DFT results

bare cubic TaN(100), distorted, surface Ta atom (bonded to 5 N, and to O of the adsorbate; 0.5 Å below the adsorbate-free surface's top heavy atom; one of 4 alike) beside intact adsorbed Ti(OiPr)4, coverage 0.65 per nm² | r²SCAN ΔSCF on r²SCAN+rVV10 geometries (remark: its lab check passed, but had no case like this; the thin slab distorts; the surface is metastable, as it has a lower form; the slab is probably too thin, so it may be 0.4 eV off; its calibration, in a metal, may not carry over) | core-level Ta 4f7/2 binding energy (from the Fermi level, calibrated to one measured line) 23.96 eV
bare Ta(110), surface Ta atom (bonded to 10 Ta, and to 2 F and S of the adsorbate; 0.1 Å above the adsorbate-free surface's top heavy atom) beside reacted SF6 (split into FS (on Ta) and 5 × F (on Ta)), coverage 0.81 per nm² | PBEsol ΔSCF on r²SCAN+rVV10 geometries (remark: its lab check passed, but had no case like this; other products may be lower) | core-level Ta 4f7/2 binding energy (from the Fermi level, calibrated to one measured line) 22.68 eV | core-level Ta 4f7/2 binding-energy shift (relative to the substrate's own line) 1.12 eV